Calculated properties

Within r²SCAN, an H atom (neighbours Zn at 1.70 Å (which has 4 O), Zn at 1.86 Å (4 O); nearest O at 2.69 and 2.71 Å) at an O vacancy holding one H (charge 0; as H on metal; the missing O was bonded to 1 In, 1 Ga and 2 Zn; nearest metals Zn at 2.0 Å, Zn at 2.0 Å, Ga at 2.5 Å, In at 2.6 Å and Ga at 3.3 Å) in amorphous InGaZnO4 (remark: a learned potential made the glass; this form is never the stable one in HSE06) is found to have a site-projected s spin magnetisation (PAW sphere) of 0.002 electrons.